First-principles data

[PW91] WSe2, isolated sheet, on the lattice of TiSe2: computed band gap = 0.00 eV